Computed values

Calculations on C on Si's site next to interstitial O in α-quartz SiO2 [P3221] (charge +1, C1 symmetry, atom: the defect's C, with 3 O as neighbours) with r2SCAN yield an on-site force constant (stiffest axis, with all other atoms held) of 75.5 eV/Å², an on-site force constant (middle axis, with all other atoms held) of 71.7 eV/Å² and an on-site force constant (softest axis, with all other atoms held) of 19.4 eV/Å².
Calculations on nitrogen incorporated on the oxygen sublattice paired with the hydrogen interstitial in orthorhombic HfO₂ [Pca2₁, #29] (charge -2, at a 4-fold site of O, C1 symmetry, atom: the defect's N, with 4 Hf, 1 H and 1 O as neighbours) with r2SCAN yield an on-site force constant (stiffest axis, with all other atoms held) of 23.8 eV/Å², an on-site force constant (middle axis, with all other atoms held) of 19.9 eV/Å² and an on-site force constant (softest axis, with all other atoms held) of 16.4 eV/Å².
Calculations on phosphorus incorporated on the oxygen sublattice in corundum (Al₂O₃) (charge -1, C2 symmetry, atom: the defect's P, with 4 Al as neighbours) with r2SCAN yield an on-site force constant (stiffest axis, with all other atoms held) of 47.5 eV/Å², an on-site force constant (middle axis, with all other atoms held) of 34.5 eV/Å² and an on-site force constant (softest axis, with all other atoms held) of 13.9 eV/Å².
Calculations on carbon incorporated on the oxygen sublattice paired with the hydrogen interstitial in monoclinic ordered Hf₀.₅Zr₀.₅O₂ [Pc, #7] (polar orthorhombic phase, Hf and Zr in alternate (001) planes, charge +1, at a 3-fold site of O, C1 symmetry, atom: the defect's C, with 1 H, 1 O, 1 Zr and 1 Hf as neighbours) with r2SCAN (remark: the structure may be metastable in r2SCAN) yield an on-site force constant (stiffest axis, with all other atoms held) of 39.6 eV/Å², an on-site force constant (middle axis, with all other atoms held) of 26.6 eV/Å² and an on-site force constant (softest axis, with all other atoms held) of 14.0 eV/Å².
With r2SCAN, we obtain for calcium incorporated on the gallium sublattice paired with lithium incorporated on the gallium sublattice in hexagonal GaN (charge -2, Cs symmetry, atom: the defect's Li, with 4 N as neighbours) (remark: the defect has a further local mode, which wasn't calculated; further local modes may be missing) an on-site force constant (stiffest axis, with all other atoms held) of 6.37 eV/Å², an on-site force constant (middle axis, with all other atoms held) of 6.19 eV/Å² and an on-site force constant (softest axis, with all other atoms held) of 5.02 eV/Å².
With r2SCAN, we obtain for aluminum incorporated on the zirconium sublattice paired with the hydrogen interstitial in baddeleyite (ZrO₂) (charge -2, C1 symmetry, atom: the defect's Al, with 5 O as neighbours) an on-site force constant (stiffest axis, with all other atoms held) of 18.1 eV/Å², an on-site force constant (middle axis, with all other atoms held) of 15.1 eV/Å² and an on-site force constant (softest axis, with all other atoms held) of 11.6 eV/Å².
Calculations on C on Si's site in beta-Si3N4 [P63/m] (charge 0, Cs symmetry, atom: the defect's C, with 4 N as neighbours) with r2SCAN yield an on-site force constant (stiffest axis, with all other atoms held) of 27.0 eV/Å², an on-site force constant (middle axis, with all other atoms held) of 25.9 eV/Å² and an on-site force constant (softest axis, with all other atoms held) of 23.8 eV/Å².
Calculations on a substitutional arsenic dopant paired with a silicon self-interstitial in diamond cubic Si (charge +1, C1 but nearly Cs symmetry, atom: the defect's Si, with 6 Si and 1 As as neighbours) with r2SCAN (remark: the structure may be metastable in r2SCAN; further local modes may be missing) yield an on-site force constant (stiffest axis, with all other atoms held) of 12.2 eV/Å², an on-site force constant (middle axis, with all other atoms held) of 5.67 eV/Å² and an on-site force constant (softest axis, with all other atoms held) of 4.58 eV/Å².